First-principles data

We ran RPBE//rev-vdW-DF2 on SiH3SiH* dissociation to SiH3* + SiH* on CoSi2(111)-Si (remark: an earlier saddle may be higher) and found that its E_a from the adsorbed reactant is 0.62 eV.
When the dissociation of adsorbed CHNH into adsorbed CNH and H on the Al/Sc-terminated Al3Sc(111) surface is calculated with RPBE//rev-vdW-DF2, the E_a from the adsorbed reactant is 1.65 eV.
We ran optB88-vdW//rev-vdW-DF2 on the reaction Ru(cymene)(chd)* → Ru(chd)* + cymene* on Ru(10-15) (chd: 1,3-cyclohexadiene, cymene: p-cymene) (remark: the same calculation in rev-vdW-DF2 missed its lab check; the barrier may be far too high, as the path may not begin at the reactant's lowest pose) and found that its E_a from the adsorbed reactant is 1.04 eV and its apparent activation energy relative to the gas-phase reactant is -4.46 eV.
When the dissociation of adsorbed C2H2 into adsorbed CHC and H on the Ni/Si-terminated NiSi(111) surface is calculated with rev-vdW-DF2 (remark: this method missed its lab check), the E_a from the adsorbed reactant is 1.86 eV and the apparent activation energy relative to the gas-phase reactant is -0.96 eV.